Computed values

Na2BeSi2O6 [Fdd2] / r2SCAN+SOC / valence-band spin splitting Δ_v: 0.00 meV / conduction-electron spin splitting: 0.00 meV